Calculated properties

compound	symmetry	case	functional	remark	result
m-HfO2	-	Nb-S pair (Nb_Hf–S_O), charge -1, spin 1, on the O site with 3 Hf at a mean 2.08 Å, about C1 symmetry, nucleus: Nb with 6 O at 2.16 to 2.25 Å and 1 S at 2.34 Å, part of the defect and with the most spin	HSE06 hybrid DFT	transition-metal guests' couplings missed their lab check; the orbital term is left out, and may be large	axial part (A∥ − A_iso)/2 of the niobium-93 hyperfine tensor 25.2 MHz
HCHO* dissociation to CH2* + O* on Cl/Rh(111) with 6.0 Cl atoms/nm²	-	in-plane cell area 1.01 nm²	r²SCAN+rVV10//rev-vdW-DF2	not checked against measurements; the slab's lower magnetic state isn't used	ΔE of reaction with adsorbates at infinite separation 0.11 eV
wurtzite GaN	-	F-Mg pair (F_N–Mg_Ga), charge 0, spin 1/2, about C1 symmetry, nucleus: Ga with 3 N at 1.95 to 1.96 Å, with the most spin	PBEsol on HSE06 geometries	this charge is never the stable one	⁶⁹Ga quadrupolar coupling constant C_Q 32.0 MHz; site spin magnetisation (Voronoi-cell integration) 0.334 electrons
Si-N bond-breaking reaction in wet etching of silicon nitride (modeled as a Si(NH2)F2-N(SiH3)2 cluster) by aqueous HF2⁻ with NH4⁺	-	with 3 extra water molecules treated explicitly, 1 mol L⁻¹ preassembled etchant, via an associative pathway	ωB97M-V/SMD//B3LYP-D4	this method missed its lab check; in ωB97M-V/SMD it lies below a neighboring minimum, so is no barrier from that side	Gibbs free energy of the first transition state (Si-F bond formation and H transfer) relative to the separated reactants at 25 °C 32.1 kJ/mol; free energy of the H-transfer transition state TS4 relative to the isolated reactants at 25 °C -52.3 kJ/mol
Si2H6* on Si-terminated IrSi(011) (b < a < c) at a preadsorbed F coverage of 5.1 nm⁻²	-	in-plane cell area 1.57 nm²	rev-vdW-DF2	this method missed its lab check on clean surfaces; an adsorbed state may be short-lived; it may split as it lands	adsorption energy (negative values indicate binding) -0.80 eV
amorphous Si3N4 with 4.3 NH2/nm² and 4.3 NH/nm²	-	band of the wag of NH2 bonded to Si (one mode per cell) at the reacting site before the step N-H* + HfCl4 → N-HfCl3* + HCl, in-plane cell area of 1.2 nm²	r²SCAN+rVV10	not checked against measurements; one small patch, and a learned potential made the glass	infrared intensity I_⊥ (per cell, field perpendicular to the surface plane) 30 km/mol
amorphous mixed oxide of indium, gallium and zinc in the atomic proportions 1:4:1	-	O atom (bonded to 1 In and 3 Ga; 3.33 Å from the defect) at interstitial H (charge +1; as a hydroxyl; nearest metals Zn at 2.4 Å, Ga at 2.6 Å, In at 2.7 Å, Ga at 2.9 Å and Ga at 3.3 Å)	r2SCAN meta-GGA	not checked against measurements; a learned potential made the glass; without the cell's charged background, about 0.2 eV higher per unit of positive charge; with the core hole its sign may differ	initial-state O 1s binding energy relative to the average for oxygen in the defect-free film 0.48 eV; initial-state O 1s core-level binding energy shift relative to the same atom in the defect-free structure 0.18 eV
amorphous mixed oxide of indium, gallium and zinc in the atomic proportions 2:3:1	-	O atom (bonded to 2 Ga and 1 Zn at 1.83 to 1.94 Å), quenched structure 6, no defects	r2SCAN meta-GGA	such values missed their lab check; a learned potential made the glass	¹⁷O quadrupolar coupling constant C_Q 5.46 MHz; quadrupole asymmetry parameter η 0.74
(111) face of silicon with one OH grafted onto each outermost silicon atom	-	band of the torsion of OH bonded to Si (mixed with the motion of the slab's own bonds; 5 modes per cell) at the reacting site before the step O-H* + HfCl4 → O-HfCl3* + HCl, in-plane cell area of 1.2 nm²	r²SCAN+rVV10	an idealized termination; less sure, as it couples to atoms that were held	intensity-weighted band centre (harmonic) 316 cm-1; vibrational wavenumber in the harmonic approximation with hydrogen exchanged for deuterium 252 cm-1
the fifth transition state in the aqueous cleavage of the Si-O bond of SiF3-OSiH3 (a cluster model of SiO2) by F⁻	-	4 further explicit waters, etchant at 1 mol/L, associative path; at this point: Si-O breaks	ωB97M-V/SMD//B3LYP-D4	-	Wiberg index of the scissile Si–O bond to the leaving group 0.08; charge of the central Si in Knizia's intrinsic atomic orbital scheme 2.03 e; IAO partial charge of the leaving oxygen atom -0.90 e
reaction Cu(P(CH3)3)(Cp)* + H* → Cu(P(CH3)3)* + CpH* on Cu(111)	-	-	rev-vdW-DF2	this method puts whole depositions too far uphill	ΔE of reaction with adsorbates at infinite separation 0.13 eV
amorphous oxide of In and Zn in the atomic ratio 1:2	-	O atom (neighbours Zn at 1.86 Å (which has 4 O), In at 2.04 Å (6 O), In at 2.17 Å (5 O); 2.55 Å from the defect) at interstitial H (charge -1; as H on metal; nearest metals In at 1.9 Å, In at 2.0 Å, Zn at 2.8 Å, In at 2.9 Å and Zn at 3.1 Å)	r2SCAN meta-GGA	such values missed their lab check; a learned potential made the glass; usually not the lowest form at this charge	¹⁷O quadrupolar coupling constant C_Q 4.34 MHz; quadrupole asymmetry parameter η 0.55
amorphous mixed oxide of indium, gallium and zinc in the atomic proportions 5:1:3	-	O atom (of a hydroxyl; neighbours In at 2.12 Å (which has 5 O), In at 2.25 Å (6 O), In at 2.44 Å (6 O); H at 1.042 Å; 1.04 Å from the defect) at interstitial H (charge +1; as a hydroxyl; nearest metals In at 2.6 Å, In at 2.6 Å, In at 2.7 Å, In at 2.7 Å and In at 2.8 Å)	r²SCAN ΔSCF	a learned potential made the glass; without the cell's charged background, about 0.2 eV higher per unit of positive charge	O 1s XPS binding energy shift vs. the mean over O atoms in the defect-free film 0.98 eV
precursor complex in the gas-phase ligand metathesis of ScBr3 with SiCl4 giving ScBr2Cl and SiBrCl3	-	multiplicity: singlet	ωB97X-D3(BJ)	-	r(Sc–Br) of the scissile bond 2.43 Å; MBO(Sc–Br) for the bond broken during the reaction 1.05; r(Si–Cl) of the scissile bond 2.09 Å; MBO(Si–Cl) for the bond broken during the reaction 0.99; scandium–chlorine distance for the bond that the reaction forms 2.62 Å; Mayer bond index of the Sc-Cl bond that the reaction creates 0.37
polar α-In2Se3-type monolayer In2Te3 covered with a monolayer of GaSe	-	(2×2)/(√3×√3)R30° supercell, polar layer strained to match, polarization pointing away from GaSe on its octahedral side	r²SCAN+rVV10	not checked against measurements	valence band maximum relative to the vacuum above (at 0.43 of the way from Γ to K in the supercell's folded zone) -5.747 eV; wavefunction weight on layer 1 from the bottom at the valence band edge E_v 100 %; wavefunction weight on layer 2 from the bottom at the valence band edge E_v 0.00 %; conduction band minimum relative to the vacuum above, at M in the supercell's folded zone -4.736 eV; CBM weight on layer 1 from the bottom 99 %; CBM weight on layer 2 from the bottom 1 %
polar orthorhombic (Pca21) ZrO2 with Sn on 6.25% of the cation sites	-	(111) film at +2% biaxial strain, one quasi-random Zr30Sn2O64 cell	DFT-LDA	not checked against measurements	orientationally averaged static dielectric constant, clamped cell 26.8; static dielectric constant perpendicular to the film plane at constant strain 25.4; ⟨ε_∞⟩ 5.46; clamped static relative permittivity along a (long axis) 21.5; b-axis static k value at fixed strain 28.8; static dielectric constant parallel to the polarization axis c at constant strain 30.2
gaseous AlH2(SH)	-	name: dihydrido(sulfanyl)aluminium	binary-encounter-Bethe (BEB) theory on G0W0 levels//ωB97X-D3(BJ)	not checked against measurements	total electron ionization cross section at 12 eV 0.414 Å²; total electron ionization cross section at 15 eV 1.78 Å²; total electron ionization cross section at 20 eV 4.10 Å²; total electron ionization cross section at 30 eV 6.79 Å²; total electron ionization cross section at 50 eV 8.31 Å²; total electron ionization cross section at 70 eV 8.24 Å²
amorphous oxide of In and Ga in the atomic ratio 1:2	-	H atom (of a hydroxyl; nearest O at 0.987 and 1.59 Å; its O has Ga at 2.00 Å (which has 5 O), Ga at 2.14 Å (6 O), In at 2.32 Å (5 O)) at interstitial H (charge -1; as a hydroxyl; nearest metals Ga at 2.5 Å, Ga at 2.5 Å, Ga at 2.5 Å, Ga at 2.6 Å and In at 2.8 Å)	r2SCAN meta-GGA	such values missed their lab check, which had only other elements; a learned potential made the glass; metals trap two of the electrons, and in HSE06 such forms are almost never as stable as charge +1; includes a lasting rearrangement of the glass	²H QCC (C_Q) 0.217 MHz; quadrupole asymmetry parameter η 0.03
RuO2	P42/mnm	rutile-type lattice, shear plane (110), shear direction [001], with relaxation of all other stresses	r2SCAN meta-GGA	run without spin, though a magnetic state lies lower at the highest stress; past the peak, where the crystal may have given way; past the first instability in r2SCAN	relative change in shear-plane spacing at 29.3% shear strain 7.8 %
rutile (TiO2)	-	Ga-H pair (Ga_Ti–H_i), charge -1, spin 1/2, about C1 symmetry, nucleus: O with 3 Ti at 1.87 to 2.04 Å, 2.04 Å from the atom with the most spin	HSE06 hybrid DFT	-	oxygen-17 hyperfine interaction tensor eigenvalue closest to zero 0.48 MHz; ¹⁷O HFC principal value A_ii (second largest in magnitude) 7.60 MHz; ¹⁷O principal hyperfine coupling constant (largest in magnitude) 9.07 MHz; core-polarisation term of the isotropic ¹⁷O HFCC -1.01 MHz
thermal ALD of MoSi2 films on a (10-11)-oriented, Si-terminated hexagonal MoSi2 substrate by successive exposures to MoCl5 and SiH3N(CH3)2	-	doses: 10 Pa for 2 s then 100 Pa for 10 s, with 5 s purges	a mean-field microkinetic model on r²SCAN+rVV10//rev-vdW-DF2 (worse than guessing on published processes)	this model missed its lab check; some by-products' volatility is assumed; saturation is unsure, as dense layers rebuild the surface; no growth of MoSi2; that may be false, as this functional puts deposition too far uphill; the amount may depend on the film's assumed reach	net Mo deposition per ALD cycle at 200 °C -0.039 atoms/nm²; net Si deposition per ALD cycle at 200 °C -0.077 atoms/nm²
B_i near the SiO2/Si3N4 interface	-	1.1 Å into the amorphous Si3N4 from interface 2, bonded to 1 N + 2 O at charge +3, bonded to 1 N + 1 O + 1 Si at charge -1	HISS	one site in one model; includes a wider rearrangement of the stack; its rebonding leaves an atom further out short of a bond; the same calculation in HSE06 missed its lab check	+3/+1 trap level above the valence band edge of amorphous Si3N4 1.59 eV
twofold-coordinated N with a dangling bond (bonded to two Si) near Si3N4/Al0.25Ga0.75N interfaces on polar Al0.25Ga0.75N faces	-	4.8 Å into the amorphous Si3N4 from interface 2, the N face, (000-1), of Al0.25Ga0.75N against Si3N4, total charge +1, reaction: N-H + H on an anion → bare N + H2	HISS	one path at one site in one model; the path dips below its start; not checked against measurements	relative IS energy (reference: neutral dangling bond alone + H2 gas + hole at E_v of Al0.25Ga0.75N) -5.46 eV
zb-AlN with 18.8% of the cations replaced by Be and 6.25% of the N sites left vacant for charge compensation	-	σ = 0, single SQS configuration, Al39Be9N45	HSE06 on r²SCAN+rVV10 geometries	this method missed its lab check	theoretical band gap (counting any defect levels) 2.79 eV
Ge(111) whose top-layer Ge atoms each carry one H	-	etch step (*Ge)GeH2(OH) + H(g) → *Ge• + GeH3(OH)(g) (H• breaking the last Ge-Ge back bond), surface area of 1.25 nm² per cell	HSE06-D3(BJ)//r²SCAN+rVV10 with a ωB97M-V cluster correction	r2SCAN+rVV10 missed its lab check on barriers; no saddle was found; semilocal DFT tends to lower or remove radicals' barriers	overall barrier including desorption (largest rise from any state to a later one) 0.30 eV
4H-SiC	-	C-Mg pair (C_Si–Mg_Si), 4H polytype, charge -1, spin 1/2, on the quasi-cubic site of Si and the quasi-cubic site of Si, about C1 symmetry, nucleus: Mg with 4 C at 2.07 to 2.26 Å, part of the defect, 2.26 Å from the atom with the most spin	PBEsol on HSE06 geometries	the isotropic part lacks core polarization	isotropic hyperfine constant a(²⁵Mg) 2.63 MHz; ²⁵Mg axial hyperfine parameter b (A∥ = a + 2b) -2.74 MHz
Ta3N5	Cmcm	Ir substituting for Ta (Ir_Ta), 8f site, 6-fold N coordination, ⟨d⟩ = 2.09 Å	r²SCAN with HSE06 band edges	a further charge may be stable	lower end of the stable charge-state range -2 e
Al2MgO4 spinel	Fd-3m	Sb substituting for Mg (Sb_Mg)	r2SCAN meta-GGA	-	shortest Sb–O bond length, q = +3 1.88 Å; displacement of Sb from the lattice site in charge state +3 0.00 Å; shortest Sb–O bond length, q = +2 1.97 Å; displacement of Sb from the lattice site in charge state +2 0.00 Å; shortest Sb–O bond length, q = -1 2.10 Å; displacement of Sb from the lattice site in charge state -1 0.47 Å
amorphous oxide of Ga and Zn in the atomic ratio 1:2	-	Zn atom (bonded to 3 O; to 4 O without the defect; 2.79 Å from the defect) at an O vacancy (charge +2; the missing O was bonded to 1 Ga and 3 Zn; nearest metals Zn at 2.3 Å, Zn at 2.8 Å, Zn at 3.3 Å, Zn at 3.3 Å and Zn at 3.6 Å)	r2SCAN meta-GGA	such values missed their lab check; a learned potential made the glass; includes a lasting rearrangement of the glass	nuclear quadrupole coupling constant C_Q of ⁶⁷Zn 52.1 MHz; quadrupole asymmetry parameter η 0.44
amorphous oxide of Ga and Zn in the atomic ratio 5:1	-	O atom (bonded to 3 Ga; 2.65 Å from the defect) at an O vacancy (charge 0; the missing O was bonded to 3 Ga; nearest metals Ga at 1.3 Å, Ga at 1.4 Å, Ga at 3.0 Å, Ga at 3.2 Å and Ga at 3.5 Å)	HSE06 on r²SCAN geometries	such values missed their lab check; a learned potential made the glass; includes a lasting rearrangement of the glass	¹⁷O quadrupolar coupling constant C_Q 5.18 MHz
the gas-phase oxidative addition Ru(chd)(CO)2 + HF → RuH(chd)F(CO)2	-	chd: 1,3-cyclohexadiene	PW6B95-D3(BJ)//ωB97X-D3(BJ)	the same calculation in ωB97M-V missed its lab check on activation energies	298 K activation enthalpy for the singlet channel measured from the separated-reactant asymptote 88.9 kJ/mol
aqueous cleavage of the Si-O bond of Si(C(CH3)3)(CH3)2-OSiH3 (a cluster model of a silylated oxide or low-k film) by HF2⁻	-	plus 3 explicit H2O, etchant conc. 1 M, proceeding associatively on a path other than the lowest found	ωB97M-V/C-PCM//B3LYP-D4	this method missed its lab check	Gibbs free energy barrier at 25 °C (largest rise from the reactants or any preceding minimum) 107.3 kJ/mol